Calculated properties

RbSr3AsSe2 (P4/mmm), -2% biaxial strain in the (001) plane
functional: PET-OMat-S (machine-learned potential)
energy relative to the unstrained cell: 6.083 meV/atom
mean in-plane stress, positive in tension: -1.395 GPa

Ba2SrTi3O9 (Cmmm), -0.75% uniaxial strain along [001]
functional: rigid-ion Morse (force field)
energy relative to the unstrained cell: 0.320 meV/atom
uniaxial stress, positive in tension: -1.097 GPa

Cd2PI (P3m1), +3% uniaxial strain along [11-20]
functional: PBEsol
energy relative to the unstrained cell: 3.727 meV/atom
uniaxial stress, positive in tension: 1.354 GPa

tantala (Cmmm), +4.5% uniaxial strain along [001], other dimensions held
functional: LDA
energy relative to the unstrained cell: 58.23 meV/atom
uniaxial stress, positive in tension: 29.14 GPa

ordered Mg0.5Zn0.5Se (R3m), +1.5% biaxial strain in the (0001) plane, other dimensions held
functional: PET-MAD-S 1.6 (machine-learned potential)
energy relative to the unstrained cell: 4.226 meV/atom
mean in-plane stress, positive in tension: 1.771 GPa

ordered Sc0.6In0.4N (R-3m), -1.6% biaxial strain in the (0001) plane
functional: PBEsol
energy relative to the unstrained cell: 9.058 meV/atom
mean in-plane stress, positive in tension: -7.674 GPa

CaF2-type nickel disilicide, -2.25% uniaxial strain along [110]
functional: MACE-MPA-0 (machine-learned potential)
energy relative to the unstrained cell: 3.055 meV/atom
uniaxial stress, positive in tension: -3.184 GPa

laurionite (HPbOCl), +4.5% shear strain between [001] and [010]
functional: LDA
energy relative to the unstrained cell: 0.775 meV/atom
shear stress: 0.355 GPa

magnesium germanium nitride (P3m1), +1% biaxial strain in the (0001) plane
functional: LDA
energy relative to the unstrained cell: 2.350 meV/atom
mean in-plane stress, positive in tension: 3.179 GPa

ordered Si0.5Ge0.5 (Ama2), -2% uniaxial strain along [010]
functional: PBEsol
energy relative to the unstrained cell: 2.860 meV/atom
uniaxial stress, positive in tension: -2.065 GPa

GaS, sheet, +1.2% biaxial strain in its plane
functional: PET-OMat-S (machine-learned potential)
energy relative to the unstrained cell: 2.428 meV/atom
mean in-plane stress, positive in tension: 1.106 N/m

titanium orthosilicate (P2), +1.5% biaxial strain in the (100) plane
functional: rigid-ion Morse (force field)
energy relative to the unstrained cell: 1.265 meV/atom
mean in-plane stress, positive in tension: 0.847 GPa